Computed values

Li<sub>4</sub>SrSe<sub>2</sub>Br<sub>2</sub> (space group P4/mmm); DFT (PBE); orientationally averaged effective hole mass (harmonic average): 0.810 m_e
ordered In<sub>0.6</sub>Ga<sub>0.4</sub>Sb (space group R3m), +1.5% (0001) biaxial strain; DFT-LDA; volume: 32.2 Å^3/atom
In<sub>2</sub>Ga<sub>5</sub>AlN<sub>8</sub> (space group Cm), +3% (100) biaxial strain; DFT (PBEsol); average electron effective mass: 0.12 m_e
WZ AlAs, cell parameters taken from GaAs; r2SCAN meta-GGA; calculated minimum direct band gap: 2.331 eV; vs measured: unstrained AlAs (zincblende, F-43m): smallest direct gap 3.14 eV (300 K, transmission)